First-principles data

compound; case; method; remark; QCC C_Q for Zn-67 [MHz]; EFG asymmetry parameter η
a-InGaZnO₄ at a low density of 5.24 g/cm³; "Zn atom (bonded to 4 O; 2.97 Å from the defect) at an O vacancy (charge +2; the missing O was bonded to 2 Ga and 1 Zn; nearest metals Ga at 1.8 Å, Ga at 2.0 Å, Zn at 2.3 Å, Zn at 3.0 Å and Zn at 3.7 Å)"; r2SCAN; "such values missed their lab check; a learned potential made the glass; includes a lasting rearrangement of the glass"; 42.6; 0.77